Calculated properties

Compound	Space group	System	Functional	Remark	Result
Cd3S2Se	Cm	-1.5% biaxial strain in the (100) plane	DFT (PBEsol)	-	atomic volume 25.6 Å^3/atom
CsKFe4As4	#65	-1.5% uniaxial strain along [100]	DFT (PBE)	-	distance from iron to the furthest atom in its first coordination sphere 2.343 Å; average Poisson strain 0.407 %
Ga5As2Sb3	#160	-	DFT (PBE)	-	formation energy per atom -0.21 eV per atom
SnGeSi2O8	Cmmm	+0.8% biaxial strain in the (001) plane	MACE-MPA-0 (machine-learned potential)	-	strain energy 1.446 meV atom⁻¹; mean in-plane stress (negative in compression) 2.976 GPa
HfNbN2	#8	-	PET-OMAD-S (machine-learned potential)	-	formation energy per atom -1.57 eV per atom
ZnSnO3	#155	-	DFT (r2SCAN)	-	hole effective mass (harmonic mean over directions) 1.696 m0; Voigt–Reuss–Hill shear modulus 61.09 GPa; E_Hill 164.6 GPa; c11 288.6 GPa; c12 159.5 GPa
Zn2SSe	P-4m2	+1.5% biaxial strain in the (001) plane, other dimensions held	HSE06@PBE	-	theoretical VBM–CBM gap 2.39 eV
TiReGe	P-62m	+2% uniaxial strain along [11-20]	DFT (LDA)	doubtful: the k-mesh, or the interpolation on it, may be too coarse	average DOS within approximately ±0.2 eV of the Fermi level 0.241 states/eV per atom
Ge11Si	#8	-	DFT (PBE)	-	minimum optical phonon frequency ω_min at the Γ point (imaginary modes negative) 56.01 1/cm
H2FeO2	-	atomically thin sheet	DFT (LDA)	-	net spin moment 0.80 Bohr magnetons per atom
SbNbF8	Cmmm	-	PBE+D3(BJ)	-	atomic volume 14.5 Å^3/atom
PbZrO3	#38	-	HSE06@PBE	-	theoretical VBM–CBM gap 3.66 eV
Ru3Pd2Ge2Si3	#65	at 3 GPa	DFT (r2SCAN)	-	atomic volume 13.3 Å^3/atom
Hg2Mg2SeSTe2	#25	-	PET-OMAD-S (machine-learned potential)	-	atomic volume 29.5 Å^3/atom
La2TaNbO8	#5	on the lattice of Y2TaNbO8	DFT (r2SCAN)	-	average nearest-neighbor distance ⟨dNN⟩ 1.952 Å; mean distance d_avg of the 8 nearest atoms from the La site 2.397 Å
Sn2GeSe3	#164	+4.5% shear strain between [11-20] and [0001]	DFT (PBE)	-	average nearest-neighbor distance ⟨dNN⟩ 2.889 Å; distance from tin to the closest atom in its first coordination shell 2.951 Å; distance from tin to the furthest atom in its first coordination sphere 3.069 Å